[HSE06 ΔSCF on r2SCAN+rVV10 geometries] amorphous HfO2 with 6.7 OH per nm², surface Hf atom (bonded to 6 O, and to N of the adsorbate; 3.2 Å below the adsorbate-free surface's top heavy atom) beside intact adsorbed SiMe3(NMe2), coverage 0.84 per nm² (remark: its lab check passed, but had no case like this; one small patch, and a learned potential made the glass; its calibration, in a metal, may not carry over; less sure for a transition metal in a compound): core-level Hf 4f7/2 binding energy (from the vacuum level of the adsorbate-free surface, calibrated to one measured line) = 20.80 eV